Calculations on IrMn (space group P4/mmm) (+1.5% biaxial strain in the (001) plane) with LDA (VWN) yield a N(E) within ~0.4 eV of EF of 1.013 states/eV per atom and a highest spin moment of any atom of 1.943 Bohr magnetons.

With hybrid DFT (HSE06), we obtain for Hf5Ti3W6 (space group Pm, no. 6) a N(E) within ~0.4 eV of EF of 0.856 states/eV per atom.

With DFT-PBEsol, we obtain for CaCoRuGe2 (space group F222) (F222 order) a N(E) within ~0.4 eV of EF of 0.557 states/eV per atom and a relative energy vs. I-4m2 ordering of -5.646 meV atom⁻¹.

Calculations on CoNi3Au2Sn8 (space group Pm, no. 6) with hybrid DFT (HSE06) yield a N(E) within ~0.4 eV of EF of 0.276 states/eV per atom.

With optB88-vdW, we obtain for WSn3S5Se3 (space group Cm, no. 8) a N(E) within ~0.4 eV of EF of 0.420 states/eV per atom.

With hybrid DFT (HSE06), we obtain for Y4SnPTe2 (space group Imma, no. 74) a N(E) within ~0.4 eV of EF of 0.230 states/eV per atom.

With TM, we obtain for Hf6PtSn (space group P-3) (+4.5% biaxial strain in the (0001) plane) a N(E) within ~0.4 eV of EF of 0.898 states/eV per atom.

Calculations on Cu2HgGeTe4 (space group Aem2, no. 39) with DFT (r2SCAN) yield a N(E) within ~0.4 eV of EF of 0.295 states/eV per atom and a relative energy vs. I-42m ordering of 56.37 meV atom⁻¹.